DFT results

formula  theory  lowest q = 0 optical phonon frequency ν_opt (minus sign if imaginary) [cm-1]
cubic Laves phase SrPd₂  r²SCAN  80.44